At the PBEsol level, AgMn2GaTe4 (I-42m) (on the lattice of AgZn2GaTe4) (remark: without LO-TO splitting) shows a highest optical phonon frequency at Γ of 210 cm⁻¹.